hybrid DFT (HSE06) gives P on Hf's site in HfZrO4 [Cmmm] a shortest P–O bond length, q = +1 of 1.55 Å, an off-center displacement of P (charge state +1) of 0.68 Å, a shortest P–O bond length, q = -1 of 1.66 Å and an off-center displacement of P (charge state -1) of 0.56 Å.

DD-RSH-CAM predicts that P on Hf's site in HfSiO4 [I41/amd] has a shortest P–O bond length, q = +1 of 1.60 Å, an off-center displacement of P (charge state +1) of 0.88 Å, a shortest P–O bond length, q = -1 of 1.68 Å, an off-center displacement of P (charge state -1) of 0.63 Å, a shortest P–O bond length, q = -2 of 1.75 Å and an off-center displacement of P (charge state -2) of 0.46 Å.